Simulation summary

formula  space group  functional  remark  result
TlI3  R-3m  r2SCAN+rVV10  without LO-TO splitting  highest zone-center phonon 126 cm⁻¹
lanthanum ruthenium arsenide LaRu₂As₂  I4/mmm, No. 139  r2SCAN meta-GGA  -  phonon-limited resistivity at 300 K 85.7 μΩ cm